{"compound": "HfRh4Zn2Al", "space_group": "P4/mmm", "method": "PET-MAD-S 1.6 (machine-learned potential)", "remark": "without LO-TO splitting", "ω_max(Γ) [1/cm]": 303}